Simulation summary

rev-vdW-DF2//r²SCAN+rVV10 run on Ge(111), with one H on each top Ge atom, etch step (*Ge)SiI3 + I(g) → *Ge• + SiI4(g) (I• breaking the last Si-Ge back bond, from the Si side), 1.25 nm² cell (remark: r2SCAN+rVV10 missed its lab check on barriers; a barrierless path may exist; semilocal DFT tends to lower or remove radicals' barriers) finished: intrinsic barrier from the adsorbed state = 0.37 eV, overall barrier including desorption (largest rise from any state to a later one) = 0.41 eV
HSE06-D3(BJ)//r²SCAN+rVV10 run on amorphous SiO₂ with a surface OH concentration of 4.1 × 10¹⁴ cm⁻², etch step (*O)3Si(OH) + HF(g) + HF(g) → (*O)3SiF + HF(g) + H2O(g) (HF replacing OH, with a second HF as the proton's relay), starting geometry around one Si atom: Si-O bonds of 1.59, 1.61, 1.64 and 1.65 Å, in a cell of 1.45 nm² (remark: r2SCAN+rVV10 missed its lab check on barriers; one patch of a glass that a learned potential made; one site of one small amorphous model; the surface is metastable, as it has a lower form) finished: intrinsic barrier from the adsorbed state = 1.40 eV, transition state energy with respect to the separated reactants = 0.04 eV, ETS − E_products(ads) = 0.84 eV, overall barrier including desorption (largest rise from any state to a later one) = 1.40 eV
RPBE//r²SCAN+rVV10 run on hydroxylated monoclinic HfO₂(1̄11) with 2.3 terminal and 2.3 bridging OH/nm², reaction (O)2Hf(NMe2)2* + H2O → (O)2Hf(NMe2)(OH)* + HNMe2 (co-reactant's ligand exchange; following O-H* + Hf(NMe2)4 → O-Hf(NMe2)3* + HNMe2 and then O-H* + O-Hf(NMe2)3* → (O)2Hf(NMe2)2* + HNMe2; the grafted Hf is bonded to four O of the surface), surface cell area 1.31 nm² (remark: r2SCAN+rVV10 missed its lab check on barriers; the barrier may be largely the molecule's release from another site) finished: activation barrier, largest rise from a minimum to a saddle = 0.54 eV, ETS relative to separated reactants = -0.07 eV, reverse reaction barrier, largest minimum-to-saddle-point rise = 1.04 eV
RPBE//r²SCAN+rVV10 run on Si(110) surface covered with adsorbed hydrogen, reaction Ge2H6(g) + H* → GeH3* + GeH4(g) (exchange with a surface group; the molecule's Ge atom gives one of its own H atoms to the leaving group, and takes the surface's) at a surface Si atom, surface cell area 1.25 nm² (remark: not checked against measurements; a lower path may exist) finished: activation barrier, largest rise from a minimum to a saddle = 1.55 eV, ETS relative to separated reactants = 1.71 eV, reverse reaction barrier, largest minimum-to-saddle-point rise = 1.39 eV
rev-vdW-DF2//r²SCAN+rVV10 run on β-Si₃N₄(0001) slab capped with 6.0 NH₂/nm² and 6.0 NH/nm², etch step (*N)2SnF2 + HF(g) + H2O(g) → (*N)SnF3···*NH + H2O(g) (HF adding across the Sn-N back bond, with H2O as the proton's relay; once the site has reacted with 1 HF; Sn in place of the reacting Si atom; the site also has a dative bond to *NH2), 1.50 nm² supercell (remark: r2SCAN+rVV10 missed its lab check on barriers; a proton is already shared or passed in the adsorbed state) finished: ΔE‡ relative to the adsorbed reactants = 0.75 eV
r²SCAN+rVV10 run on Ge(001)-(2×1)-H surface, reaction H* + H* → H2(g) (recombinative desorption) at neighbouring atoms of two dimers in one row (Ge-H and Si-H), surface cell area 2.56 nm² (remark: this method missed its lab check on barriers) finished: forward reaction barrier, Ea,fwd = 1.99 eV, barrier for the back reaction of the adsorbed products = 0.05 eV, overall energy barrier including desorption (largest rise from any state to a later one) = 1.99 eV
HSE06-D3(BJ)//r²SCAN+rVV10 run on bare monoclinic ZrO2(-111), reaction ZnEt2 → ZnEt* + Et* (dissociative adsorption), 1.33 nm² cell (remark: r2SCAN+rVV10 missed its lab check on barriers; a lower path may exist; the saddle may be that of another motion) finished: barrier height ΔE‡ referenced to the adsorbed reactant state = 0.65 eV, TS energy relative to isolated reactants = -1.02 eV, backward energy barrier = 0.08 eV, overall barrier height, max(Ej − Ei) over all states i and later states j = 0.65 eV
r²SCAN+rVV10 run on H-covered 4H-SiC(000-1), reaction NH2(g) + H* → NH3(g) (abstraction by a radical) at a surface C atom, 0.98 nm² cell (remark: this method missed its lab check on barriers) finished: barrier height ΔE‡ referenced to the adsorbed reactant state = 0.08 eV, TS energy relative to isolated reactants = -0.08 eV, transition-state energy relative to the adsorbed products = 0.54 eV, overall energy barrier including desorption (largest rise from any state to a subsequent one) = 0.22 eV